Simulation summary

non-crystalline InGaZnO4 formed by cooling at 3 kelvin per picosecond, Zn atom (bonded to 4 O; 2.54 Å from the defect) at interstitial H (charge +1; as a hydroxyl; nearest metals Zn at 2.5 Å, In at 2.6 Å, Ga at 2.9 Å, Zn at 2.9 Å and Zn at 3.1 Å); r2SCAN meta-GGA (remark: not checked against measurements; a learned potential made the glass; includes a lasting rearrangement of the glass; without the cell's charged background, about 0.2 eV higher per unit of positive charge; with the core hole its sign may differ); Zn 1s XPS binding energy shift (initial-state approximation) referenced to the mean of all Zn sites in the defect-free film: 0.27 eV; initial-state Zn 1s core-level binding energy shift relative to the same atom in the defect-free structure: -0.09 eV
non-crystalline SiO2 with 4.1 surface OH groups per square nanometer, inhibitor layer of trimethoxy(phenyl)silane (bound by SiPh(OMe)3 + H* → SiC8H11O2* + CH4O), lateral cell area: 1.45 nm²; ωB97M-V//r2SCAN+rVV10 (remark: r2SCAN+rVV10 missed its lab check on layers' densities and losses; one patch of a glass that a learned potential made; the slab has a lower form; this layer may not form); reaction energy per added molecule from 0 to 0.7 per nm²: -1.00 eV; reaction energy per added molecule from 0.7 to 1.4 per nm²: -0.80 eV; reaction energy per added molecule from 1.4 to 2.1 per nm²: -0.86 eV; reaction energy per added molecule from 2.1 to 2.8 per nm²: -0.34 eV
pre-fluorinated monoclinic HfO2(-111) (rearranged, F-bearing) that has lost 2.3 O/nm² and gained 2 F in place of each lost atom, removal of one surface atom as HfF4(g), lateral cell area of 1.31 nm²; rev-vdW-DF2//r2SCAN+rVV10 (remark: not checked against measurements; a rebuilt layer, which a real surface needn't reach; an upper bound); energy cost of removal at the easiest site found, with any ligands abstracted from the surface: 2.33 eV